With ωB97X-D3(BJ), we obtain for the gas-phase protolysis WO2(CH3O)Cl + CH3OH → WO2(CH3O)2 + HCl a reaction entropy at 298 K and 1 bar of -20.2 J/(mol K) and a zero-point contribution to the reaction enthalpy of -10.6 kJ/mol.
With transition-state theory with Eckart tunneling on PW6B95-D3(BJ)//ωB97X-D3(BJ), we obtain for the gas-phase exchange SiH2I2 + Si(CH3)3(N(CH3)2) = SiH2IN(CH3)2 + SiI(CH3)3 (remark: not checked against measurements) a log10 of the rate constant in cm³ molecule⁻¹ s⁻¹ (100 °C, high-pressure limit) of -29.3, a log10 of the rate constant in cm³ molecule⁻¹ s⁻¹ (200 °C, high-pressure limit) of -26.7, a log10 of the rate constant in cm³ molecule⁻¹ s⁻¹ (300 °C, high-pressure limit) of -25.0 and a log10 of the rate constant in cm³ molecule⁻¹ s⁻¹ (400 °C, high-pressure limit) of -23.8.